crystal	space group	system	method	result
ordered In0.8Al0.2P0.4Sb0.6	Imm2, No. 44	(001) in-plane biaxial strain of -1%	r2SCAN	distance from Al to its farthest first-shell neighbor 2.658 Å; out-of-plane strain ε_⊥ for the (001) orientation 1.056 %
η2-AlCu	C2/m	+2.4% biaxial strain in the (001) plane	LDA	distance from Al to its farthest first-shell neighbor 2.965 Å; out-of-plane strain ε_⊥ for the (001) orientation -1.732 %
Nb2CuAl	Pmmm, No. 47	-	r2SCAN	distance from Al to its farthest first-shell neighbor 2.831 Å
TiRu3Al6	Amm2	at 10 GPa	r2SCAN	distance from Al to its farthest first-shell neighbor 3.042 Å; volume strain ε_V -5.098 %
InGaAl2As3Sb	P21	at 1.5 GPa	PBEsol	distance from Al to its farthest first-shell neighbor 2.613 Å; volume strain ε_V -2.169 %
ordered Zn3Ga0.5Al1.5O6	Cm, No. 8	under uniaxial strain of +1% in the [001] direction	PBE	distance from Al to its farthest first-shell neighbor 2.072 Å; ⟨ε_⊥⟩ -0.364 %
RuPtCu2Al8	C222, No. 21	-	r2SCAN	distance from Al to its farthest first-shell neighbor 3.240 Å
MgGaAlO4	Imma, No. 74	(001) in-plane biaxial strain of -2%	PBE	distance from Al to its farthest first-shell neighbor 1.954 Å; out-of-plane strain ε_⊥ for the (001) orientation 2.271 %